[r2SCAN+rVV10] amorphous phase of LaAlO3, reaction La-O + H2 → La-H + H-O of one molecule with one La-O bond, site: 2.64 Å La–O bond (typical), attacked La CN 7 (O), leaving O with 2 Al and 1 La neighbours at 92° and 113° to the bond, end point of the reaction (remark: a learned potential made the glass; other bonds change too; the attacked bond doesn't fully break): Bader charge on La at the site of attack = 2.11 e, net Bader charge on the departing O = -1.50 e, Bader charge of the molecule's attacking hydrogen = -0.71 e, partial charge (Bader) on the transferred H = 0.62 e